Computed values

| formula | case | theory | remark | binding energy offset of the cobalt 2p3/2 photoemission peak from the substrate's own peak [eV] |
|---|---|---|---|---|
| bare Co(0001) | surface Co atom (bonded to H and 9 Co; level with the adsorbate-free surface's top heavy atom; one of 4 alike) beside reacted SiH3(NiPr2) (split into C6H15NSi (on Co) and 2 × H (on Co)), coverage 1.19 per nm² | PBEsol ΔSCF on r2SCAN+rVV10 geometries | its lab check passed, but had no case like this; other products may be lower; about the mean of a spin-split line | -0.12 |
| bare CoSi2(111), ending in a Si-Co-Si trilayer | surface Co atom (bonded to 7 Si, and to C of the adsorbate; 0.5 Å below the adsorbate-free surface's top heavy atom) beside reacted hexafluorobutadiene (split into C4F5 (on Co and Si) and F (on Si)), coverage 0.91 per nm² | RPBE ΔSCF on r2SCAN+rVV10 geometries | its lab check passed, but had no case like this; other products may be lower | 0.09 |